DFT results

ordered CsGaBr1.5Cl1.5(110) surface (Fmm2, No. 42), 15.0 Å film by HSE06 → valence band maximum below the vacuum level 5.9 eV
Bi3SbS2TeSe3 (Cm, No. 8), free-standing 2D crystal, 1 layer by LDA (remark: doubtful) → valence band maximum below the vacuum level 6.2 eV
In3P2As(010) surface (Imm2, No. 44), 19.2 Å film by RPBE → valence band maximum below the vacuum level 4.9 eV
chromium(II) bromide (C2/m, No. 12), free-standing 2D crystal, 1 layer by PBE+D3(BJ) (remark: not the ground state) → valence band maximum below the vacuum level 4.8 eV
BiSb3Te6 (Cm, No. 8), free-standing 2D crystal, 2 layers by PBE+D4 → valence band maximum below the vacuum level 4.6 eV
SnSi2(100) surface (Imma, No. 74), 4.0 Å film, hydrogen-capped by PBEsol → valence band maximum below the vacuum level 4.8 eV
ordered CuIn0.5Ga0.5O2(11-20) surface (P-3m1, No. 164), 6.3 Å film by PBEsol → valence band maximum below the vacuum level 4.9 eV
chalcopyrite cadmium germanium phosphide(110) surface (I-42d, No. 122), 4.0 Å film by PBEsol → valence band maximum below the vacuum level 5.7 eV